| Compound | System | Method | Remark | Result |
|---|---|---|---|---|
| gas-phase reaction NbCl4(NHMe) → NbCl4 + NHMe | - | ωB97M(2)//PBE0-D3(BJ) | not checked against measurements | ΔH_diss(298 K) of the bond 267.9 kJ/mol |
| InGaZnO4 (amorphous) | O atom (bonded to 2 In, 1 Ga and 1 Zn; 2.79 Å from the defect) at an O vacancy holding one H (charge -1; as H on metal; the missing O was bonded to 1 In, 2 Ga and 1 Zn; nearest metals Ga at 1.8 Å, Ga at 2.1 Å, In at 2.3 Å, Zn at 2.4 Å and In at 3.7 Å) | LAK on r2SCAN geometries | such values missed their lab check; a learned potential made the glass; metals trap two of the electrons, and in HSE06 such forms are almost never as stable as charge +1 | NQCC C_Q for ¹⁷O 2.50 MHz |